Calculated properties

At the HSE06 level, the (110) TiRh2Al3 surface [No. 123] (6.2 Å film) (remark: doubtful: it includes the strain energy of another functional's geometry) shows a surface formation energy of 2.0 J m-2. According to EV93, a neutral vacant oxygen site (3-fold site) in In6ReO12 [No. 148] (38-atom cell) has a net spin magnetization integrated over the cell of 3.978 Bohr magnetons and a largest atomic spin magnetic moment of 2.404 Bohr magnetons. According to HSE06, the (10-11) V4C3 surface [No. 166] (7.5 Å film) (remark: doubtful: it includes the strain energy of another functional's geometry) has a surface formation energy of 3.6 J m-2. According to LDA, VCo [No. 221] has a density of states within about 0.4 eV of the Fermi energy of 1.554 states/eV per atom, a spin polarization ratio near the Fermi energy of 18.64 %, a largest atomic spin magnetic moment of 1.027 Bohr magnetons, a MCA energy (positive for easy-axis anisotropy) of 0.000 meV/atom, a magnetocrystalline anisotropy energy density (positive for an easy axis) of 0.000 MJ/m³ and an orbital moment m_orb of the most strongly magnetic element of 0.030 Bohr magnetons. According to BEEF-vdW, nickel-site zinc in Ca4Ni [No. 166] (1 in 7) (remark: doubtful: it includes the strain energy of another functional's geometry) has a substitution energy of 0.2 eV. According to vdW-DF3-opt2, a neutral zirconium-on-molybdenum antisite defect in HfZrMoN3 [No. 186] (48-atom cell) has a density of states within about 0.4 eV of the Fermi energy of 0.414 states/eV per atom. At the HSE06 level, RbICl [No. 63] shows a formation energy from the elements of -1.3 eV atom⁻¹. At the PBEsol level, the (111) WMo surface [No. 227] (7.3 Å film) shows an electron work function of 4.3 eV. At the HSE06 level, silver-site cadmium in potassium tetrafluoroargentate(III) (KAgF4) [No. 140] (1 in 4) shows a theoretical largest energy gap near the Fermi level of 3.528 eV, a theoretical electronic gap between occupied and empty levels of 2.175 eV, a net spin magnetization integrated over the cell of 1 Bohr magnetons and a largest atomic spin magnetic moment of 0.249 Bohr magnetons. According to r²SCAN, a neutral Ru vacancy (site 2 of 3) in CrRu5Si4 [P4/mmm] (40-atom cell) (remark: not the ground state) has an average outward displacement of the defect's nearest neighbors of -0.040 angstrom and a maximum host-atom displacement of 0.063 angstrom. At the AM05 level, the (110) surface of AuAg5 [P4/mmm] (4.1 Å film) shows a surface formation energy of 1.3 J m-2. At the r²SCAN level, the (100) Ge5Si3C2 surface [No. 44] (3.6 Å film) shows a surface formation energy of 1.0 J m-2.